| formula | symmetry | system | functional | result |
|---|---|---|---|---|
| TiCrN | #129 | - | DFT (PBEsol) | minimum optical phonon frequency ω_min at the Γ point (imaginary modes negative) 191.7 cm^-1 |
| Ag4Sn | C2/m | - | r²SCAN+SOC | V/N 18.4 Å^3/atom |
| Ba2CoB2O6 | #166 | +3.6% equibiaxial strain in (0001), other strain components zero | DFT (PBEsol) | net spin moment 0.27 μB per atom |
| Tl2SnH5F | #107 | - | HSE06 hybrid DFT | calculated energy gap 2.44 eV |
| Eu2BiSb2 | #71 | P = 1 GPa | MACE-MPA-0 (machine-learned potential) | V/N 31.3 Å^3/atom |
| Zr3Fe2Au | #123 | - | HSE06 hybrid DFT | E_f 0.02 eV/atom |
| Mo2Ag3Co3 | #38 | +3% uniaxial strain parallel to [010] | DFT (PBEsol) | V/N 14.1 Å^3/atom |
| Cu2HgAl2S5 | #8 | - | r2SCAN meta-GGA | average distance from the Al site to its 4 nearest neighbors 2.277 angstrom |